First-principles data

ordered MgTe<sub>0.25</sub>Se<sub>0.75</sub> (space group Cm) | DFT-PBEsol | Voigt–Reuss–Hill shear modulus: 13.43 GPa | Hill Young's modulus E<sub>H</sub>: 36.57 GPa | highest Gamma-point phonon wavenumber of the calculated cell: 303.5 cm-1 | MgTe–MgSe mixing energy (P63mc endmembers as reference): 15.89 meV atom⁻¹ | Poisson's ratio from the Hill-averaged bulk and shear moduli: 0.362 | longitudinal acoustic velocity (polycrystalline average): 4.245 km s⁻¹